Simulation summary

Calculations on interstitial H in TbTi2Ga4 (I4/mmm) with revTPSS (remark: in a cell of 14 atoms) yield a binding energy (BE) of one additional H atom of 0.24 eV and a V(host + one H atom) − V(host) of 2.0 Å3.
With r2SCAN+rVV10, we obtain for Pt3In2 (P63/mmc) a magnetization M of 0.00 μB per atom.